DFT results

## YCmS3 (space group Cmcm)
DFT (r2SCAN) results
VB1–VB2 splitting in the spin channel of the VBM: 0.31 eV

## HgLi2Rb3F9 (space group P-3m1)
DFT (r2SCAN) results
VB1–VB2 splitting in the spin channel of the VBM: 0.00 eV

## TcK2Br6 (space group Fm-3m)
r2SCAN+rVV10 results
VB1–VB2 splitting in the spin channel of the VBM: 0.00 eV

## TiZnMg30O32 (space group P4/mmm)
r2SCAN+U results
VB1–VB2 splitting in the spin channel of the VBM: 0.00 eV

## PaLi2Br6 (space group P-31m)
r2SCAN+rVV10 results
VB1–VB2 splitting in the spin channel of the VBM: 2.36 eV
separation of the valence-band edges of the two spin channels: 2.37 eV

## Li4CoAlO6 (space group C2)
r2SCAN+U results
VB1–VB2 splitting in the spin channel of the VBM: 0.12 eV

## Cs2PaUS6 (space group Fm-3m)
r2SCAN+rVV10 results
VB1–VB2 splitting in the spin channel of the VBM: 0.00 eV

## EuAsO2Br (space group P21/m)
DFT (r2SCAN) results
VB1–VB2 splitting in the spin channel of the VBM: 0.00 eV